First-principles data

HfGaAlTl (space group F222); SevenNet-0 (machine-learned potential); mixing energy relative to HfGaAl2 and HfGaTl2 in the I4/mmm structure 68.29 meV atom⁻¹